{"compound": "amorphous In-Ga-Zn-O (In:Ga:Zn = 2:1:3)", "system": "O atom (bonded to 2 In and 1 Ga at 1.85 to 2.24 Å), defect-free, quenched sample 2", "method": "HSE06 on r2SCAN geometries", "remark": "such values missed their lab check; a learned potential made the glass", "¹⁷O QCC (C_Q) [MHz]": 4.98}
{"compound": "isolated Ni⁰–Ba⁰ atom pair", "system": "lowest electronic state found, relative to the separate atoms", "method": "scalar-relativistic Hartree-Fock", "remark": "not checked against measurements", "energy relative to the separated atoms at R = 0.7 Å [eV]": 718.6, "energy relative to the separated atoms at R = 0.8 Å [eV]": 429.4, "energy relative to the separated atoms at R = 0.9 Å [eV]": 257.1, "energy relative to the separated atoms at R = 1 Å [eV]": 156.1, "energy relative to the separated atoms at R = 1.1 Å [eV]": 97.16, "energy relative to the separated atoms at R = 1.2 Å [eV]": 62.06}
{"compound": "HF-treated bixbyite In2O3(111) (bare before treatment, 3.4 HF/nm² adsorbed)", "system": "reaction HF(g) → HF(surface, split or whole), 1.78 nm² cell", "method": "rev-vdW-DF2//r2SCAN+rVV10", "remark": "not checked against measurements; a rebuilt layer, which a real surface needn't reach", "average ΔE of reaction over the coverage range from zero to the present coverage [eV]": -1.42, "mean ΔE_rxn from 1.7 nm⁻² up to this coverage [eV]": -1.09}
{"compound": "amorphous InGaZnO4 of low density (5.53 g/cm³)", "system": "Ga atom (neighbours O at 1.82, 1.83, 1.85 and 1.87 Å; nearest metal Ga at 2.89 Å), defect-free, quenched sample 8", "method": "LAK ΔSCF on r2SCAN geometries", "remark": "not checked against measurements; a learned potential made the glass", "gallium 2p core-level binding energy minus its mean value in the film without defects [eV]": 0.23}
{"compound": "substitutional Zr on the Se site in freestanding 1T-ZrSe2 monolayer", "method": "HSE06", "remark": "a further charge may be stable", "stable charge state at midgap Fermi level [e]": 2, "highest accessible stable charge state q [e]": 2, "minimum stable defect charge q_min [e]": 0.00}
{"compound": "an extra Sb atom in hydrogenated amorphous silicon carbonitride (SiCN:H) with 39% H", "system": "charge 0, mean over cells' lowest sites", "method": "DD-PBE0 on r2SCAN geometries", "remark": "not checked against measurements; the glass is a bond-switching model; the glass settled further in some cells", "formation energy with μ_Sb set to the energy of an isolated Sb atom [eV]": -1.02}
{"compound": "gas-phase reaction PH2(OMe) → PH3 + HCHO", "method": "ωB97M(2)//PBE0-D3(BJ)", "remark": "not checked against measurements", "enthalpy of activation at 298 K (one step) [kJ mol⁻¹]": 318.6}
{"compound": "m-HfO2", "system": "Rh substitutional on Hf, net spin 3 μB at charge +2 and 2 μB at charge +1", "method": "HISS", "remark": "the same atoms are lower as another defect; the spin is unsure; a lower electronic state was found; such values missed their lab check", "vertical emission energy for radiative electron capture at charge state +2 [eV]": 4.45}
{"compound": "α-quartz SiO2", "system": "defect pair of a B substitutional on Si and a C substitutional on O, charge 0, spin 1/2, about C1 symmetry, nucleus: O with 1 B at 1.36 Å and 1 Si at 1.62 Å, 2.55 Å from the atom with the most spin", "method": "r2SCAN on HSE06 geometries", "oxygen-17 quadrupole coupling constant (QCC) [MHz]": -5.07, "net spin within the atom's Voronoi cell [electrons]": 0.021}
{"compound": "Al ad-cluster of 5 atoms on Ir(111)", "system": "lowest form found, unreacted with the surface", "method": "PBEsol", "remark": "the same calculation in r2SCAN+rVV10 missed its lab check; a larger cell may hold a lower, longer shape", "energy released per atom when isolated adatoms aggregate into the cluster (positive if exothermic) [eV]": 0.18, "detachment energy of one atom to an isolated adatom [eV]": 0.28, "energy per atom above the bulk-metal reference [eV]": -1.08, "average binding energy per atom of the supported cluster, free-atom reference (positive = bound) [eV]": 4.89, "energy to split into supported clusters of 3 and 2 atoms [eV]": 0.32}
{"compound": "a shorted capacitor of tetragonal (P4mm) PbTiO3 (001) between SrO-ended SrRuO3(001) electrodes", "system": "17 cation planes thick, ending in TiO2, at -3% biaxial strain, cubic perovskite SrRuO3 strained to fit the film, abrupt single-domain model, planes counted from the interface that the polarization points away from", "method": "r2SCAN+rVV10", "remark": "not checked against measurements", "Bader charge averaged over the cations in cation plane 13 [e]": 2.28, "Bader charge averaged over the cations in cation plane 14 [e]": 1.43, "Bader charge averaged over the cations in cation plane 15 [e]": 2.27, "Bader charge averaged over the cations in cation plane 16 [e]": 1.42, "Bader charge averaged over the cations in cation plane 17 [e]": 2.23}
{"compound": "clean tungsten (110) surface", "system": "reaction Mo(C6H6)2 → C12H11Mo* + H* (by C-H scission) at a full inhibitor layer of aniline (bound by aniline → C6H6N* + ½ H2; 2.0 per nm²), 1.48 nm² cell", "method": "optB88-vdW//r2SCAN+rVV10", "remark": "not checked against measurements; a spectator ligand has slipped on or left its metal; a structure isn't fully relaxed; other bonds change too", "E(adsorbed products) − E(separated reactants) [eV]": 0.32}
{"compound": "dissociation of N(CH3)2* into CH3NCH2* and H* on N-terminated ε-TaN(10-11)", "method": "rev-vdW-DF2", "remark": "not checked against measurements", "surface reaction energy ΔE, each adsorbate in its own cell [eV]": -1.17}
{"compound": "amorphous organosilica (SiCOH) with a quarter of its siloxane linkages replaced by Si-CH2-Si (represented by Si32C16O48H32)", "system": "reaction Si-O + H2 → Si-H + H-O of one molecule with one Si-O bond, at one 1.63 Å bond picked as typical, with the attacked Si bonded to 4 O, and the leaving O to 2 Si at an angle of 128° to the bond", "method": "rev-vdW-DF2 on r2SCAN+rVV10 geometries", "remark": "not checked against measurements; the glass is a bond-switching model", "pre-reaction complex (PRC) formation energy from the free gas molecule and the empty glass host [eV]": -0.12}
{"compound": "Ta2N", "space_group": "P-3m1", "system": "randomly placed Cl atoms on N sites, 3.0 per 100 lattice sites, or 9% of the N sites", "method": "PBEsol", "remark": "many defects may have changed form on relaxing", "typical nearest-neighbour Cl–Cl separation [Å]": 4.66, "typical dNN(Cl→N) [Å]": 3.06, "typical dNN(Cl→Ta) [Å]": 2.40, "typical nearest-neighbour N–N separation [Å]": 3.05, "typical dNN(N→Ta) [Å]": 2.15, "typical nearest-neighbour Ta–Ta separation [Å]": 2.91}
{"compound": "SiCl4 adsorbate on Rh(111)", "method": "r2SCAN+rVV10//rev-vdW-DF2", "remark": "the same calculation in rev-vdW-DF2 missed its lab check on binding energies; the slab's lower magnetic state isn't used", "harmonic Gibbs free energy of adsorption at 10 Pa and 200 °C [eV]": 0.38, "harmonic Gibbs free energy of adsorption at 10 Pa and 300 °C [eV]": 0.60, "harmonic Gibbs free energy of adsorption at 10 Pa and 400 °C [eV]": 0.83}
{"compound": "B2 YMg", "space_group": "Pm-3m", "system": "r2SCAN structure", "method": "HSE06 + Boltzmann transport with a constant mean free path", "remark": "not checked against measurements", "transverse orbital magnetoresistance Δρ/ρ at Bλ = 100 T nm (averaged over three axes) [%]": 0.75, "transverse orbital magnetoresistance Δρ/ρ at Bλ = 1000 T nm (averaged over three axes) [%]": 15, "three-axis-averaged longitudinal orbital magnetoresistance at Bλ = 100 T·nm [%]": 0.36, "three-axis-averaged longitudinal orbital magnetoresistance at Bλ = 1000 T·nm [%]": 6.1}
{"compound": "H2SO4-assisted Si(NHSiH3)3-NH2 + H2O reaction (aqueous Si–N cleavage, silicon nitride cluster model)", "system": "3 further explicit waters, etchant at 1 mol/L, its parts already together, an alternative to the lowest path found, associative path", "method": "ωB97M-V/SMD//B3LYP-D4", "remark": "this method missed its lab check; ωB97M-V's Si-N barriers are far below those from measured etch rates", "Δ‡G at 25 °C (greatest increase from the reactants or any preceding local minimum) [kJ mol⁻¹]": 45.6}
{"compound": "CH2C(C)C(C)CH2 adsorbed on Ru(10-15)", "method": "rev-vdW-DF2", "Bader net charge Q_ads [e]": -1.35, "adsorbate-induced work function change, one adsorbate per 1.35 nm² [eV]": -0.30, "top harmonic vibrational frequency of the adsorbed species [cm^-1]": 3064}
{"compound": "aqueous cleavage of the Si-O bond of Si(OH)2-O in the ring Si(OH)2O(SiH2O) (a cluster model of strained SiO2) by acid hydrolysis with H3O⁺", "system": "3 further explicit waters, etchant at 1 mol/L, associative path", "method": "ωB97M-V/SMD//B3LYP-D4", "remark": "this method missed its lab check; probably too high, as the hydronium must stay beside the bond", "electronic complexation energy (reactant complex minus separated reactants) [kJ mol⁻¹]": -38.3, "electronic energy of the first transition state (Si-O bond formation) relative to the separated reactants [kJ mol⁻¹]": -22.8, "electronic energy of the first intermediate (adduct) relative to the separated reactants [kJ mol⁻¹]": -44.0, "second-step (H transfer) transition-state electronic energy relative to the reactants at infinite separation [kJ mol⁻¹]": -27.4, "electronic energy of the second intermediate (adduct) relative to the isolated reactants [kJ mol⁻¹]": -30.2, "electronic energy of the third transition state relative to the separated reactants (Si-O breaks and 3 H transfers) [kJ/mol]": -18.7}
{"compound": "amorphous In-Ga-Zn-O (In:Ga:Zn = 10:1:1)", "system": "In atom (neighbours O at 2.04, 2.05 and 2.09 Å; nearest metal Ga at 3.31 Å; 1.66 Å from the defect) with the most spin in its sphere at an O vacancy (charge +1; the missing O was bonded to 3 In; nearest metals In at 1.7 Å, In at 2.2 Å, In at 2.3 Å, In at 3.2 Å and In at 3.6 Å)", "method": "LAK on r2SCAN geometries", "remark": "a learned potential made the glass; this form is never the stable one in HSE06", "s contribution to the local spin moment in the PAW sphere [electrons]": 0.119, "on-site p spin magnetisation within the PAW radius [electrons]": 0.106, "d-projected spin population within the atomic PAW sphere [electrons]": -0.002}
{"compound": "vapor-phase conversion of RhCl(PF3)2 into RhH(CH3)Cl(PF3)2 via CH4 oxidative addition", "method": "ωB97X-D3(BJ)", "reaction entropy change ΔS at 298 K and a pressure of 1 bar [J/(mol K)]": -134.9, "zero-point vibrational energy contribution to the heat of reaction [kJ mol⁻¹]": -0.1}
{"compound": "isolated Rb⁰–Sn⁰ atom pair", "system": "lowest electronic state found, relative to the separate atoms", "method": "scalar-relativistic CCSD(T)", "remark": "not checked against measurements", "energy relative to the separated atoms at R = 2.6 Å [eV]": 0.050, "energy relative to the separated atoms at R = 2.8 Å [eV]": -0.712}
{"compound": "β-Si3N4(0001) with 6.0 OH and 6.0 NH per nm²", "system": "reaction RuCpEt(CO)2 → Ru(C5H5)Et(CO)* + CO (RuCpEt(CO)2 = dicarbonyl(cyclopentadienyl)(ethyl)ruthenium), 1.50 nm² cell", "method": "rev-vdW-DF2//r2SCAN+rVV10", "remark": "not checked against measurements; the slab has a lower form", "E(adsorbed products) − E(separated reactants) [eV]": 1.21, "E(separated products) − E(separated reactants) [eV]": 1.26, "product desorption energy [eV]": 0.05}
{"compound": "Si2N2O", "space_group": "Cmc21", "system": "B on Si's site next to interstitial H, charge +1, spin 1/2, about C1 symmetry, nucleus: O with 1 B at 1.43 Å and 1 Si at 1.64 Å, 2.45 Å from the atom with the most spin", "method": "r2SCAN on HSE06 geometries", "oxygen-17 quadrupole coupling constant (QCC) [MHz]": -6.21, "net spin within the atom's Voronoi cell [electrons]": 0.047}
{"compound": "Pca2_1 HfO2(111) ferroelectric capacitor with Si-terminated NiSi2(111) electrodes under short-circuit boundary conditions", "system": "6 cation planes thick, fluorite-type NiSi2 strained to fit the film, abrupt single-domain model, polarization counted from cubic fluorite", "method": "LDA on r2SCAN+rVV10 geometries", "remark": "the same calculation in r2SCAN+rVV10 missed its lab check; the electrode is strained by up to 6.5%; includes any change in the interface's bonding", "ferroelectric modulation of the electron barrier height (polarisation away from minus towards the electrode) [eV]": -0.42}
{"compound": "reaction Pt(acac)* + H* → Pt* + Hacac* on Si-terminated PtSi(011) (axes b < a < c)", "system": "Hacac: acetylacetone (enol), acac: acetylacetonate", "method": "rev-vdW-DF2", "remark": "this method missed its lab check; the barrier may be far too high, as the path may not begin at the reactant's lowest pose", "reaction barrier referenced to the separately adsorbed reactants [eV]": 2.00}
{"compound": "amorphous In-Ga-Zn-O (In:Ga:Zn = 1:4:1)", "system": "O atom (bonded to 1 In and 3 Ga at 1.94 to 2.28 Å), defect-free, quenched sample 2", "method": "r2SCAN with semicore states", "remark": "such values missed their lab check; a learned potential made the glass", "¹⁷O QCC (C_Q) [MHz]": 1.51}
{"compound": "excess hydrogen atom in a-W2N", "system": "in one cell, at the most stable site, with nearby atoms W 1.85, W 1.88, W 1.94 Å away", "method": "r²SCAN", "remark": "a learned potential made the glass", "Bader charge QB of hydrogen [e]": -0.41, "approximate partial molar volume of hydrogen (per atom) [Å^3]": 2.8, "maximum host-atom displacement (N atom) [Å]": 1.43}
{"compound": "amorphous SiOCN with 11% H (modelled as Si40O40N18C10H14)", "system": "reaction Si-C + H2 → Si-H + H-C of one molecule with one Si-C bond, at one 1.98 Å bond picked for a low product, with the attacked Si bonded to 3 O and 1 C, and the leaving C to 2 H and 2 Si at angles of 101°, 102° and 140° to the bond", "method": "r2SCAN on r2SCAN+rVV10 geometries", "remark": "not checked against measurements; the glass is a bond-switching model", "pre-reaction complex (PRC) formation energy from the free gas molecule and the empty glass host [eV]": -0.05}
{"compound": "gaseous TiCpF3", "method": "PBE0-D3(BJ)", "dipole moment μ [D]": 3.66, "HOMO level [eV]": -8.00, "theoretical H-L gap [eV]": 5.99, "zero-point correction [kJ mol⁻¹]": 241.7, "entropy at 298 K and standard pressure [J/(mol K)]": 371, "strongest infrared absorption peak, harmonic wavenumber [cm^-1]": 727}
{"compound": "amorphous In-Ga oxide (In:Ga = 3:1)", "system": "In atom (bonded to 6 O at 2.07 to 2.43 Å), defect-free, quenched sample 2", "method": "r²SCAN", "remark": "such values missed their lab check, which had only other elements; a learned potential made the glass; the sign means little, as η is near 1", "C_Q(¹¹⁵In) [MHz]": -179, "EFG tensor asymmetry": 0.95}